{"compound": "HfRh6Ga", "space_group": "P4/mmm", "system": "Rh(Hf)^0, 32-atom host supercell", "method": "r2SCAN meta-GGA", "mean outward shift of the defect site's first shell of neighbours [Å]": -0.059, "largest shift of a host atom [Å]": 0.068}